Computed values

According to HSE12s, the (11-20) surface of IrCo4Ni3 (space group P3m1) (3.8 Å film) has a WF of 4.1 eV. According to HSE06 hybrid DFT, a chlorine substitutional on carbon (Cl_C) (site 3 of 3) in C5 Hf4 Ti4 (space group R3m) (1 in 10) has a substitution energy E_sub of 0.7 eV. According to DFT (PBEsol), Al1 In5 Sb6 (space group P31m) has a theoretical band gap of 0.0 eV. At the HSE06 hybrid DFT level, discandium trisulfide(100) (space group Fddd) (3.7 Å film) shows an E_surf of 0.8 J/m². According to DFT (PBEsol), Al4 Mn8 Ta3 Ti1 (space group Pm-3m) has a net magnetic moment μ of 0.6 μ_B/atom. According to PET-OMat-S (machine-learned potential), CoRh4PtNi2 (space group Cm) has a Voigt–Reuss–Hill shear modulus of 108.5 GPa, an E_Hill of 275.2 GPa, a largest normal-mode wavenumber at the simulation cell's Brillouin-zone center of 260.2 cm-1, an enthalpy of mixing ΔH_mix from the Cm end members Co5PtNi2 and Rh5PtNi2 of 12.73 meV per atom, a Poisson's ratio (Voigt–Reuss–Hill average) of 0.269 and a longitudinal acoustic velocity (polycrystalline average) of 5.283 km/s. According to PET-OMat-S (machine-learned potential), Ni3 Ru1 W1 (space group Cm) has a Voigt–Reuss–Hill shear modulus of 96.14 GPa, an E_Hill of 254.5 GPa, a largest normal-mode wavenumber at the simulation cell's Brillouin-zone center of 241.4 cm-1, an enthalpy of mixing ΔH_mix from the I4/m end members WNi4 and WRu4 of 45.92 meV per atom, a Poisson's ratio (Voigt–Reuss–Hill average) of 0.324 and a longitudinal acoustic velocity (polycrystalline average) of 5.470 km/s. According to MACE-MPA-0 (machine-learned potential), Cl6 Li1 Ti1 Tl2(10-10) (space group R-3) (4.0 Å film) has an E_surf of 0.1 J/m².